1. Ca₂Zn₃Si in R-3m: MACE-MPA-0 (machine-learned potential) bulk modulus B 62 GPa
2. Ca4TeSeF4 in Cmmm: PET-MAD-S 1.6+D3(BJ) (machine-learned potential) bulk modulus B 62 GPa